{"formula": "B2 BaTe", "xc": "r²SCAN", "remark": "doubtful: two programs disagree under PBEsol", "average lattice thermal conductivity at room temperature [W/m-K]": 1.693, "Tr(κL)/3 at room temperature with zero isotopic mass variance [W/m-K]": 1.700}
{"formula": "Sc2AlGaW2O12", "sg": "P-3, #147", "xc": "PET-OMat-S (machine-learned potential)", "arithmetic mean of the Voigt and Reuss shear moduli [GPa]": 88.45, "VRH Young's modulus [GPa]": 226.8, "highest Γ-point phonon frequency of the simulation cell [cm⁻¹]": 775.5, "ΔH_mix relative to ScAlWO6 (P-31c) and ScGaWO6 (P-31c) [meV per atom]": -0.413, "Poisson's ratio (Hill)": 0.282, "polycrystalline longitudinal sound velocity [km s⁻¹]": 6.836}
{"formula": "VTe2", "sg": "P-6m2, #187", "case": "(0001) plane strained biaxially by +1%", "xc": "LDA", "magnetic moment [μB per atom]": 0.30}
{"formula": "NbV7Ru4", "sg": "Cm", "xc": "r²SCAN", "E_form [eV/atom]": -0.33}
{"formula": "AcLaTl2Se2S2", "sg": "P2/m, #10", "xc": "PBEsol", "remark": "without LO-TO splitting", "highest optical phonon frequency at Γ [cm⁻¹]": 223}
{"formula": "HgGaI4", "sg": "P-1", "xc": "PBEsol+D3(BJ)", "remark": "doubtful: it includes the strain energy of another functional's geometry", "E_form [eV/atom]": -0.75}
{"formula": "CaMgAu2Zn", "sg": "F222, #22", "xc": "MACE-MPA-0 (machine-learned potential)", "cell volume per atom [Å^3/atom]": 21.4}
{"formula": "Nb3Ru4Cu", "sg": "I4/mmm, #139", "xc": "TM", "computed energy band gap [eV]": 0.00}
{"formula": "BaAg2Cl8", "sg": "I422", "xc": "PBEsol", "arithmetic mean of the Voigt and Reuss shear moduli [GPa]": 2.41, "VRH Young's modulus [GPa]": 6.87, "single-crystal elastic constant C11 [GPa]": 22.57, "single-crystal elastic constant C12 [GPa]": 12.48, "single-crystal elastic constant C13 [GPa]": 11.04}
{"formula": "ZrAgSn", "sg": "I4mm, #107", "xc": "OFR2", "cell volume per atom [Å^3/atom]": 20.6}
{"formula": "TeS2", "sg": "R-3m, #166", "xc": "LDA", "cell volume per atom [Å^3/atom]": 23.5}
{"formula": "Mg2CdO3", "sg": "P-3m1, #164", "xc": "PET-OMAD-S (machine-learned potential)", "remark": "without LO-TO splitting", "highest optical phonon frequency at Γ [cm⁻¹]": 589}